Computed values

- 4H-SiC (space group P63mc), Au on Si's site, 4H polytype, charge +1, spin 1, on the hexagonal site of Si, about Cs symmetry, nucleus: C with 3 Si at 1.86 Å and 1 Au at 2.12 Å, 3.47 Å from the atom with the most spin: DFT-HSE06 (remark: the ground state is unsure) isotropic ¹³C hyperfine coupling constant 18.2 MHz, anisotropic ¹³C HFC A_aniso (A∥ = A_iso + 2A_aniso) 17.5 MHz, Voronoi atomic spin population ρ 0.390 electrons, atomic s spin population ρ_s (PAW sphere) 0.012 electrons, PAW-sphere p spin population of the atom 0.209 electrons
- cubic diamond (C), substitutional niobium impurity (Nb_C), charge -1, spin 1, about Td symmetry, nucleus: C with 4 C at 1.53 to 1.55 Å, 4.38 Å from the atom with the most spin, mean of 12 alike: r²SCAN on HSE06 geometries (remark: in a test radical the isotropic part was over 25% off the all-electron value) isotropic ¹³C hyperfine coupling constant 2.59 MHz, anisotropic ¹³C HFC A_aniso (A∥ = A_iso + 2A_aniso) 0.22 MHz